DFT results

[DFT-PBEsol] TaHfC2 (P4/mmm, No. 123), using the TaNbC2 cell parameters: nearest-neighbor distance averaged over all atoms = 2.222 angstrom, mean bond length between the Hf site and its 6 nearest neighbours = 2.222 angstrom
[DFT-PBEsol] Li3In2 (R-3m, No. 166), +4.5% [1-100]/[0001] shear strain: nearest-neighbor distance averaged over all atoms = 2.807 angstrom, d_min(Li–first shell) = 2.771 angstrom, longest Li–neighbour distance in the first coordination sphere = 3.307 angstrom
[DFT-PBEsol] alpha-NiS, uniaxially strained by -2.4% along [1-100], zero transverse strain: nearest-neighbor distance averaged over all atoms = 2.304 angstrom, d_min(Ni–first shell) = 2.304 angstrom, longest Ni–neighbour distance in the first coordination sphere = 2.537 angstrom
[DFT-PBEsol] InCuO2 (R-3m, No. 166), using the ScCuO2 cell parameters: nearest-neighbor distance averaged over all atoms = 1.867 angstrom, mean bond length between the In site and its 6 nearest neighbours = 2.122 angstrom
[DFT-PBEsol] antifluorite Na2Se (Fm-3m), +3% uniaxial strain along [001], other dimensions held: nearest-neighbor distance averaged over all atoms = 2.962 angstrom, d_min(Na–first shell) = 2.962 angstrom, longest Na–neighbour distance in the first coordination sphere = 2.962 angstrom
[DFT-PBEsol] zinc-blende AlAs (F-43m, No. 216), uniaxially strained by +4.5% along [001], zero transverse strain: nearest-neighbor distance averaged over all atoms = 2.497 angstrom, d_min(As–first shell) = 2.497 angstrom, longest As–neighbour distance in the first coordination sphere = 2.497 angstrom
[DFT-PBEsol] CaSn (Cmcm, No. 63), using the BaSn cell parameters: nearest-neighbor distance averaged over all atoms = 3.305 angstrom, mean bond length between the Ca site and its 15 nearest neighbours = 4.067 angstrom
[DFT-PBEsol] CoAgAl3 (P3m1, No. 156), using the CoCuAl3 cell parameters: nearest-neighbor distance averaged over all atoms = 2.387 angstrom, mean bond length between the Ag site and its 11 nearest neighbours = 2.607 angstrom
[DFT-PBEsol] ScGaN2 (P-4m2), on the lattice of ScAlN2: nearest-neighbor distance averaged over all atoms = 1.977 angstrom, mean bond length between the Ga site and its 4 nearest neighbours = 1.955 angstrom
[DFT-PBEsol] rutile GeO2 (P42/mnm), +3% biaxial strain in the (001) plane, other dimensions held: nearest-neighbor distance averaged over all atoms = 1.894 angstrom, d_min(Ge–first shell) = 1.894 angstrom, longest Ge–neighbour distance in the first coordination sphere = 1.993 angstrom
[DFT (r2SCAN)] vacancy-ordered double perovskite Rb2ZrCl6, using the Rb2TiCl6 cell parameters: nearest-neighbor distance averaged over all atoms = 2.699 angstrom, mean bond length between the Zr site and its 6 nearest neighbours = 2.462 angstrom
[DFT-PBEsol] NiGa (Pm-3m, No. 221), using the RuGa cell parameters: nearest-neighbor distance averaged over all atoms = 2.589 angstrom, mean bond length between the Ni site and its 8 nearest neighbours = 2.589 angstrom
[DFT-PBEsol] B2 RuAl, under biaxial strain of -2.25% in the (111) plane, other dimensions fixed: nearest-neighbor distance averaged over all atoms = 2.526 angstrom, d_min(Al–first shell) = 2.526 angstrom, longest Al–neighbour distance in the first coordination sphere = 2.577 angstrom
[DFT (r2SCAN)] AgAuSn (R3m, No. 160), using the AgInSn cell parameters: nearest-neighbor distance averaged over all atoms = 2.923 angstrom, mean bond length between the Au site and its 12 nearest neighbours = 3.157 angstrom
[DFT-PBEsol] CaRh2P2 (I4/mmm), on the lattice of KRh2P2: nearest-neighbor distance averaged over all atoms = 2.553 angstrom, mean bond length between the Ca site and its 20 nearest neighbours = 3.614 angstrom
[DFT (r2SCAN)] Ti2NbCN2 (I4mm), on the lattice of Ti2VCN2: nearest-neighbor distance averaged over all atoms = 2.061 angstrom, mean bond length between the Nb site and its 6 nearest neighbours = 2.118 angstrom
[DFT-PBEsol] HfNbN (P4/nmm, No. 129), using the TaNbN cell parameters: nearest-neighbor distance averaged over all atoms = 2.203 angstrom, mean bond length between the Hf site and its 5 nearest neighbours = 2.208 angstrom
[DFT-PBEsol] TiCu2In (Fm-3m, No. 225), using the TiCu2Al cell parameters: nearest-neighbor distance averaged over all atoms = 2.581 angstrom, mean bond length between the In site and its 8 nearest neighbours = 2.581 angstrom
[DFT-PBEsol] hcp Re, under biaxial strain of +3% in the (10-10) plane, other dimensions fixed: nearest-neighbor distance averaged over all atoms = 2.771 angstrom, d_min(Re–first shell) = 2.771 angstrom, longest Re–neighbour distance in the first coordination sphere = 2.833 angstrom
[DFT-PBEsol] Cu2Ge (P4/nmm, No. 129), using the Cu2Sb cell parameters: nearest-neighbor distance averaged over all atoms = 2.588 angstrom, mean bond length between the Ge site and its 9 nearest neighbours = 2.708 angstrom
[DFT-PBEsol] CoAl (P4/mmm, No. 123), using the TiAl cell parameters: nearest-neighbor distance averaged over all atoms = 2.794 angstrom, mean bond length between the Co site and its 12 nearest neighbours = 2.815 angstrom
[DFT-PBEsol] C (Fd-3m), +1.6% biaxial strain in the (001) plane, other dimensions held: nearest-neighbor distance averaged over all atoms = 1.557 angstrom, d_min(C–first shell) = 1.557 angstrom, longest C–neighbour distance in the first coordination sphere = 1.557 angstrom
[DFT-PBEsol] InGaP2 (P3m1), on the lattice of InAlP2: nearest-neighbor distance averaged over all atoms = 2.409 angstrom, mean bond length between the Ga site and its 4 nearest neighbours = 2.406 angstrom
[DFT-PBEsol] body-centered cubic Li, under biaxial strain of +1.6% in the (001) plane, other dimensions fixed: nearest-neighbor distance averaged over all atoms = 3.006 angstrom, d_min(Li–first shell) = 3.006 angstrom, longest Li–neighbour distance in the first coordination sphere = 3.006 angstrom